Computed values

* clean RuAl(110), F atom (bonded to W, and to Al of the surface; F-W 2.05 Å, F-surface Al 1.89 Å; one of 2 alike) of intact adsorbed WF6, coverage 1.00 × 10¹⁴ cm⁻²: PBEsol ΔSCF on r²SCAN+rVV10 geometries (remark: not checked against measurements; partly dissociated, with a bond stretched by over 18%; at best metastable, as a reacted form is lower) F 1s XPS chemical shift referenced to F bonded to W in the free WF6 molecule after addition of the adsorbate-free surface's work function -3.43 eV
* amorphous InGaZnO4 with a low mass density of 5.53 g cm⁻³, Zn atom (bonded to 4 O; 3.85 Å from the defect) at interstitial H (charge +1; as a hydroxyl; nearest metals In at 2.6 Å, In at 2.6 Å, Ga at 2.8 Å, Zn at 3.1 Å and In at 3.1 Å): LAK on r²SCAN geometries (remark: such values missed their lab check; a learned potential made the glass; includes a lasting rearrangement of the glass) ⁶⁷Zn quadrupolar coupling constant C_Q -8.9 MHz